Crystal	System	Method	Ionization energy [eV]
2H-WTe2	nanosheet, 3-layer-thick film	vdW-DF-cx	4.77